Computed values

r2SCAN meta-GGA gives Co2RhIr3Ru4 in C2, #5 a net spin moment of 0.32 μ_B/atom.
r2SCAN meta-GGA predicts that Ni7Fe6Mn in P4/mmm, #123 has a net spin moment of 1.76 μ_B/atom.
r2SCAN meta-GGA gives Ti4Co3 in R-3 a net spin moment of 0.52 μ_B/atom.
HSE06 hybrid DFT gives PtCoLaSi2 in P4/nmm, #129 (AFM, alternating (100) planes) a net spin moment of 0.00 μ_B/atom.
HSE06 hybrid DFT gives TiMnSb2 in P-3m1, #164 (up-up-down spin configuration) a net spin moment of 0.35 μ_B/atom.
DFT (PBEsol) gives CoIrSc2 in P4/mmm, #123 a net spin moment of 0.06 μ_B/atom.
HSEsol gives MgMnIrPt in F-43m (remark: not the ground state) a net spin moment of 1.17 μ_B/atom.
SCAN predicts that MoVO5 in P4/n, #85 has a net spin moment of 0.14 μ_B/atom.
rev-vdW-DF2 predicts that MnZrTe4 in P-3m1, #164 has a net spin moment of 0.46 μ_B/atom.
DFT-LDA gives Mn2GeIn in P4/mmm a net spin moment of 0.86 μ_B/atom.
r2SCAN meta-GGA predicts that PtVNb2 in P4_2/mmc, #131 (ferromagnetic) has a net spin moment of 0.23 μ_B/atom.
HSE06 hybrid DFT gives MnGeSe3 in Cmcm, #63 a net spin moment of 0.76 μ_B/atom.
mTASK gives Mn2CAs2O2 in C2/m, #12 a net spin moment of 0.00 μ_B/atom.
HSE06 hybrid DFT predicts that ZnRuLaSr3O8 in Amm2, #38 (ε_biax = -1.6% in the (100) plane) has a net spin moment of 0.21 μ_B/atom.
HSE06 hybrid DFT gives Ti2CoN2 in I4/mmm (remark: doubtful) a net spin moment of 0.15 μ_B/atom.
As measured, unstrained AlNi3 (L12, Pm-3m) has a saturation moment per atom of 0.0575 μB. AM05 gives γ′-AlNi3 in Pm-3m, #221 (ε_biax = -1% in the (001) plane) a net spin moment of 0.17 μ_B/atom.
r2SCAN meta-GGA predicts that Mn3N2 in I4/mmm, #139 (biaxially strained by +2% in the (001) plane, cell otherwise fixed) (remark: not the ground state; doubtful: a control may not isolate what it is meant to, or may not be quite as described) has a net spin moment of 1.86 μ_B/atom.
BEEF-vdW gives CoPtFe3Mn3 in P4mm, #99 (ε_biax = +0.75% in the (001) plane) (remark: doubtful) a net spin moment of 0.72 μ_B/atom.
BEEF-vdW gives Ni2Co2Fe3Mn3 in P4mm, #99 (remark: doubtful) a net spin moment of 1.15 μ_B/atom.
r2SCAN+SOC predicts that VLiNa2H6 in Fm-3m, #225 has a net spin moment of 0.20 μ_B/atom.
BEEF-vdW predicts that Ga2NiRh3 in P-3m1, #164 has a net spin moment of 0.24 μ_B/atom.
HLE16 gives V3CaO8 in P2_1/m, #11 a net spin moment of 0.08 μ_B/atom.
DFT (PBEsol) predicts that UNi2Si2 in I4/mmm has a net spin moment of 0.00 μ_B/atom.
rMGGAC gives InFe2 in P-3m1, #164 (at the lattice parameters of Fe2Al) a net spin moment of 1.65 μ_B/atom.